At the RPBE on rescaled r2SCAN geometries level, cleavage through a sheet of Rh on Mo sites in the (100) plane of Mo (Im-3m) (2.52 Rh per nm² or 1 per 4 primitive cells of the plane, neutral cell, cut between atomic planes 1.58 Å apart) (remark: not checked against measurements; may be of another magnetic state) shows a change in rigid work of separation per Rh atom relative to the pure crystal of -1.88 eV, a peak cohesive stress in unrelaxed cleavage, approximated by the stress at r2SCAN's peak-stress opening of 33.3 GPa and a relative change in peak traction compared with the pure crystal, estimated at the r2SCAN peak opening of -10.4 %.